Computed values

| formula | case | method | remark | result |
|---|---|---|---|---|
| methylated amorphous SiO2 (a model of SiOCH), with 2.8 Si-CH3 and 1.4 OH per nm², carrying the product of O-H* + Ru(dmbd)(CO)3 → O-Ru(CO)3(dmbd·H)* | reaction Ru(CO)3(dmbd·H)* + H2 → Ru(CO)2(dmbd·H)(H2)* + CO, 1.45 nm² cell | ωB97M-V//r2SCAN+rVV10 | not checked against measurements; one patch of a glass that a learned potential made; the ligand could probably leave far faster unaided; the saddle may be that of another motion; the slab may have a lower form | barrier height measured from the adsorbed state 1.19 eV; ΔE‡ relative to the separated reactants 1.11 eV |
| (2×1)-reconstructed Si(100) carrying one H on every dimer atom | etch step H2O2(g) → H2O (near the surface, with no covalent bond to it) + O (on its neighbour Si and a further Si), with the surface's Si-Si parted (the first reaction of H2O2 near the Si-Si back bond of (*Si)2(*SiH)SiH), 1.18 nm² cell | HSE06-D3(BJ)//r2SCAN+rVV10 with a ωB97M-V cluster correction | r2SCAN+rVV10 missed its lab check on barriers; another bond may react more easily | barrier height measured from the adsorbed state 1.35 eV; saddle-point energy relative to the separated reactants 1.08 eV; energy barrier for the back reaction 6.16 eV; largest cumulative energy rise between any state and a later one on the reaction pathway 1.35 eV |